Calculated properties

PBEsol on HSE06 geometries gives Cl on C's site next to N on C's site in 4H-SiC in P63mc (4H polytype, charge -1, spin 1/2, on the hexagonal site of C and the hexagonal site of C, about C1 symmetry, nucleus: C with 4 Si at 1.84 to 1.90 Å, 1.84 Å from the atom with the most spin) a carbon-13 contact hyperfine coupling of 25.8 MHz, a dipolar ¹³C hyperfine coupling constant T (A∥ = a_iso + 2T) of 1.75 MHz and an integrated spin magnetization in the atom's Voronoi volume of 0.032 electrons.

PBEsol on HSE06 geometries gives S_C-S_C in cubic carbon in Fd-3m (charge +1, spin 1/2, about C2h symmetry, nucleus: C with 3 C at 1.47 to 1.55 Å and 1 S at 1.67 Å, 1.67 Å from the atom with the most spin, mean of 2 alike) a carbon-13 contact hyperfine coupling of -3.55 MHz, a dipolar ¹³C hyperfine coupling constant T (A∥ = a_iso + 2T) of -0.85 MHz and an integrated spin magnetization in the atom's Voronoi volume of 0.006 electrons.